Task: estimate the DFT (PBEsol) result for Hf3Si5 [P-62m].
Answer: volume 16.0 Å³ per atom

Task: estimate the DFT (LDA) result for YSi2TaO8 [I-4m2].
Answer: volume 10.8 Å³ per atom